Computed values

Crystal  Symmetry  System  Method  Remark  Result
VN  P-6m2  Co migration by the vacancy mechanism, on N's site, paired with a vacancy of N  RPBE on r2SCAN geometries  not checked against measurements  binding energy of the solute–vacancy pair (positive values mean binding) 1.03 eV
clean (110) facet of Mo  -  reaction MoOCl4 → MoCl4* + O* at a full inhibitor layer of aniline (bound by aniline → C6H6N* + ½ H2; 2.6 per nm²), 1.54 nm² cell  r2SCAN+rVV10  not checked against measurements  reaction energy before product desorption, relative to the separated reactants -2.57 eV
(2×1) phase of Cl-covered Si(001)  -  reaction SiH2(g) + Cl* → SiH2Cl* (insertion in a surface bond) at a surface Ge atom next to Si, 2.36 nm² cell  r2SCAN+rVV10  not checked against measurements; a higher saddle may lie on the way; a lower path may exist; a structure isn't fully relaxed  energy of the transition state above the separated reactants -0.79 eV
W on Se's site in free-standing monolayer 2H-WSe2  -  -  rev-vdW-DF2  such values missed their lab check  acceptor ionization energy (0/−) 1.15 eV; (0/−) charge transition level below the CBM 0.45 eV; defect level ε(0/-1) with respect to the vacuum level -4.16 eV